DFT results

According to LAK on r2SCAN geometries, an O atom (bonded to 2 In and 2 Zn at 1.91 to 2.26 Å) in amorphous InGaZnO4 (cooled at 3 K/ps) (defect-free, quenched sample 8) (remark: such values missed their lab check; a learned potential made the glass) has a quadrupole coupling C_Q of ¹⁷O of -1.76 MHz.